{"formula": "second transition state in the aqueous oxidation of the Ge-Si bond of GeH2-Si on an edge of a ten-atom cage cut from silicon and capped with H, as on a (100) face, with Si elsewhere (a cluster model of SiGe) by HO2⁻", "case": "3 further explicit waters, etchant at 1 mol/L, multistep oxidation; at this point: Ge-O forms, Ge-Si breaks and O-O breaks", "xc": "B3LYP-D4/C-PCM", "Ge–Si distance to the leaving group [angstrom]": 2.892, "magnitude of the imaginary wavenumber [cm-1]": 394, "forming Ge–O bond distance [angstrom]": 2.616, "angle of the bond being formed to the leaving-group bond [°]": 36}
{"formula": "amorphous InGaZnO4 of low density (4.75 g/cm³)", "case": "In atom (neighbours O at 2.10, 2.15, 2.15, 2.18 and 2.19 Å; nearest metal Zn at 2.92 Å; 4.38 Å from the defect) at an O vacancy (charge +1; the missing O was bonded to 3 In; nearest metals In at 1.8 Å, In at 2.0 Å, In at 2.2 Å, Zn at 3.2 Å and Zn at 3.4 Å)", "xc": "HSE06 on r²SCAN geometries", "remark": "a learned potential made the glass; this form is never the stable one in HSE06", "s-like net spin within the atom's PAW radius [electrons]": 0.004, "p spin population ρ_p inside the atom's PAW sphere [electrons]": 0.000, "d component of the site-projected spin magnetisation (PAW sphere) [electrons]": 0.001}
{"formula": "adsorbate-free Cu(111)", "case": "Ru atom (in C5H5Ru; bonded to 5 C, and to 4 Cu of the surface) of the adsorbed product of the step RuCp2 → Ru(C5H5)* + C5H5*, 1.14 nm⁻² coverage", "xc": "RPBE ΔSCF on r²SCAN+rVV10 geometries", "remark": "not checked against measurements; the product may have lower forms; less sure for a transition metal in a compound", "core-level Ru 3d5/2 binding-energy shift (relative to Ru bonded to 10 C in gaseous RuCp2, after adding the adsorbate-free surface's work function) [eV]": -1.69}
{"formula": "bare C54-TiSi2(001)", "case": "C atom (in CO; bonded to O, and to 2 Si and Ti of the surface) of reacted CoCp(CO)2 (split into C5H5Co (on Si and Ti), CO (on Ti) and CO (on Si and Ti)), coverage 0.64 per nm²", "xc": "r²SCAN on r²SCAN+rVV10 geometries", "remark": "the thin slab distorts; the surface is metastable, as it has a lower form; other products may be lower", "atoms-in-molecules (AIM) charge on C in the ground state [e]": -0.70, "q_Bader(C) with the core hole (hole charge included) [e]": -1.10, "Bader electrons gained by the adsorbate upon core-hole creation (overestimates the charge transfer)": 0.97}